compound; symmetry; system; theory; remark; result; experiment
AgAs2; P21/c; Cd substituting for Ag, 1 in 8; DFT (r2SCAN); -; "lattice constant a 6.486 Å; b 5.510 Å; c-axis lattice parameter 8.478 Å; average distance from the impurity site to the 5 nearest atoms 2.767 Å; lattice volume change on a per-atom basis 1.812 %"; -
Ti2RuB2; P4/mbm; (100) surface, 5.8 Å film; mBEEF; doubtful: it includes the strain energy of another functional's geometry; surface energy 3.60 J/m2; -
lanthanum copper antimonide (LaCu₂Sb₂); Cmme; Pb_Sb (4-fold site), 1 of 12 replaced; DFT-PBEsol; -; substitution energy 0.41 eV; -
CaTi2O4-type MgAl₂O₄; -; Na_Al, 25% Na substitution; DFT (r2SCAN); -; "cell spin magnetic moment 2 μ_B; maximum local spin moment 0.619 μ_B"; -
Ti₄BTe₂; I4/m; neutral Bᵢ, periodic cell with 28 atoms; hybrid DFT (HSE06); -; density of states N(E) averaged over approximately EF ± 0.4 eV 0.455 states/eV per atom; -
CaMn₂NAs; Cmcm; neutral Mn_Ca, periodic cell with 30 atoms; r²SCAN+rVV10; -; "cell spin magnetic moment 5 μ_B; maximum local spin moment 4.099 μ_B"; -
Co; P6/mmm; (0001) surface, 4.0 Å thin film; PBEsol+SOC; -; surface energy 3.08 J/m2; Co (Fm-3m): mean surface energy = 2.282 J/m² (high temperature, near melting point)
Mg₃Pt₃Zn₂ intermetallic; P6₃/mcm; -; hybrid DFT (HSE06); -; density of states N(E) averaged over approximately EF ± 0.4 eV 0.291 states/eV per atom; -
ordered ZnGa₁.₅Al₀.₅O₄; R3̄m; neutral V_Zn, periodic cell with 28 atoms; DFT-PBEsol; -; "cell spin magnetic moment 2 μ_B; maximum local spin moment 0.423 μ_B"; -
ZrTi₂Fe₂Cu intermetallic; I4mm; -; N12; -; cell volume per atom 14.0 Å3/atom; -
Ir₂CoNi intermetallic; I4/mmm; Fe_Ni, 1 of 8 replaced; hybrid DFT (HSE06); -; "density of states N(E) averaged over approximately EF ± 0.4 eV 0.448 states/eV per atom; spin polarisation in the vicinity of the Fermi level -31.86 %; cell spin magnetic moment 45.92 μ_B; maximum local spin moment 3.532 μ_B"; -
copper silicide (Cu₃Si); Pmmn; Fe_Cu (site 1 of 2), 1 of 24 replaced; vdW-DF2; doubtful: it includes the strain energy of another functional's geometry; substitution energy 0.03 eV; -
Sr2Pd6Ga; C2/m; -; HISS; -; calculated band gap 0.00 eV; -
yttrium telluride (YTe₂); -; (100)-oriented slab, thickness ≈ 11 Å, S substituted for the outermost Te; BEEF-vdW; doubtful; density of states N(E) averaged over approximately EF ± 0.2 eV 0.332 states/eV per atom; -
strontium ruthenium rhodium silicide (Sr₂RuRhSi₂); P4̄m2; neutral Rh_Si, relative to the pure elements, supercell of 24 atoms; hybrid DFT (HSE06); doubtful: it includes the strain energy of another functional's geometry; ΔEf 2.40 eV; -
scandium gallium oxide (ScGaO₃); C2/c; (001) surface, 7.9 Å thin film; DFT (r2SCAN); -; electron affinity (EA) 2.92 eV; -
chromium zirconium tantalum carbide (CrZrTaC₃); Imm2; -; MACE-MPA-0 (machine-learned potential); -; "GH 152.2 GPa; Young's modulus (Voigt–Reuss–Hill average) 382.5 GPa; Voigt-Reuss-Hill Poisson ratio ν_VRH 0.257; polycrystalline longitudinal sound velocity 7.147 km s⁻¹; transverse wave speed cT in a polycrystalline solid 4.088 km s⁻¹; θD from the mean sound velocity 609.0 K"; -
zinc tin oxide (ZnSnO₃); R32; neutral Snᵢ, relative to the pure elements, supercell of 40 atoms; hybrid DFT (HSE06); doubtful: it includes the strain energy of another functional's geometry; ΔEf 6.52 eV; -
hexagonal YH₃O₃; -; (0001) surface, 3.5 Å thin film; hybrid DFT (HSE06); -; calculated band gap 6.02 eV; -
Ca₃Au₂AgIn₃ intermetallic; P6̄2m; (101̄0) surface, 13.7 Å thin film; DFT (r2SCAN); doubtful; density of states N(E) averaged over approximately EF ± 0.2 eV 0.449 states/eV per atom; -
Fe4Pd4Ni; I4/mmm; (001) surface, 5.4 Å film; r²SCAN+rVV10; -; "density of states N(E) averaged over approximately EF ± 0.2 eV 0.946 states/eV per atom; spin polarisation in the vicinity of the Fermi level -70.76 %; maximum local spin moment 3.268 μ_B"; -
ordered Mg₀.₂₅Cd₀.₇₅Se₀.₂₅Te₀.₇₅; Cm; -; DFT-PBEsol; doubtful: it relaxed to a cell whose proportions differ from the given one's by over 8%; cell volume per atom 32.4 Å3/atom; -
mercury sulfide (HgS); P4₂/mnm; (110) surface, 12.7 Å thin film; hybrid DFT (HSE06); doubtful: it includes the strain energy of another functional's geometry; surface energy 0.20 J/m2; -
In4HfSn2O12; P1; -; DFT (r2SCAN); -; cell volume per atom 12.2 Å3/atom; -